Computed values

Within HSE06, the fluorine-carbon pair (F_{C}–C_{Si}) in 4H-silicon carbide (4H phase, S = 1/2 center at the Si h site and C k site, net charge 0 e, local symmetry close to Cs) is found to have a net spin magnetization summed over all C sites of 0.74 electrons, a net spin magnetization summed over all F sites of 0.01 electrons and a net spin magnetization summed over all Si sites of 0.24 electrons.